DFT results

5-layer stack of H-MoTe2 in AbA CaC BcB CaC AbA stacking, sites labeled bottom to top, uppercase for anions and lowercase for cations by optB86b-vdW (remark: not checked against measurements; sensitive to the choice of valence shells) → interlayer binding energy per unit area per interface 24.93 meV/Å²
a bilayer of GaSe-type Ga2SSe (Se-Ga-Ga-S from the bottom) on HfS2 sliding from AbC AccA to AbC BaaB stacking, sites lettered from the bottom, anions in capitals, strained to a common lattice by r2SCAN+rVV10 (remark: not checked against measurements) → interlayer binding energy (in AbC AccA stacking) 16.36 meV/Å², ΔEs per unit cell, starting from AbC AccA stacking 19.05 meV per unit cell, ΔE/A for sliding out of AbC AccA stacking 1.655 meV/Å², energy barrier to sliding out of AbC BaaB stacking 6.20 meV per unit cell
bilayer of boron phosphide on WSSe (S-W-Se from the bottom) sliding from AbA Bc to AbA Ca stacking, sites labeled bottom to top, uppercase for anions and lowercase for cations, strained to the same lattice parameter by optB86b-vdW (remark: not checked against measurements; sensitive to the choice of valence shells) → interlayer binding energy (in AbA Bc stacking) 25.25 meV/Å²
AbbA BccB-to-AbbA CaaC sliding path of the Te-In-In-Se-Se-In-In-Te (bottom to top) In2SeTe bilayer of GaSe-type layers, sites labeled bottom to top, uppercase for anions and lowercase for cations by DFT (LDA) (remark: not checked against measurements; the LDA lacks long-range dispersion) → layer-layer binding energy 11.22 meV/Å²
a 5-layer stack of BN in Ab Ca Bc Ca Ab stacking, sites lettered from the bottom, anions in capitals by optB86b-vdW (remark: not checked against measurements; this method probably binds layers somewhat too strongly) → interlayer binding energy per unit area per interface 25.54 meV/Å²